First-principles data

monoclinic Sc3BrCl7 (Cm, #8) was studied in r2SCAN+rVV10, where its mean Bader basin volume (Sc) equals 10.2 Å³, its mean Bader basin volume (Br) equals 32.8 Å³ and its mean Bader basin volume (Cl) equals 30.5 Å³.